Computed values

DFT (r2SCAN) predicts that MgTaN2 in R-3m, rhombohedral has a shear modulus of 165 GPa and a Young's modulus of 402 GPa.
DFT (r2SCAN) predicts that Ag2Al2Se3S in C2 has a shear modulus of 18 GPa and a Young's modulus of 49 GPa.